Simulation summary

formula; space group; system; method; remark; result; lab value
Mg2Ir5AlB2; P4/mbm; (311) surface plane; DFT-r2SCAN; -; surface energy γ 2.38 J/m^2; -
Cu2CdGeTe2Se2; Fmm2; -; r2SCAN+rVV10; -; mean atomic volume 25.4 Å³/atom; -
Hf8Ti15RuO48; P1; -; DFT-r2SCAN; the magnetic order is undecided; "maximum local moment m_max 1.07 Bohr magnetons; μ0M 0.03 T; energy gain of the FM state over the most stable alternative spin configuration 0.0 meV per magnetic atom"; -
tritin tetroxide; P42/mbc; -; DFT-HSE06; -; calculated bandgap energy 2.36 eV; Sn3O4 (phase not stated): optical gap 2.62 eV (hydrothermally grown microspheres)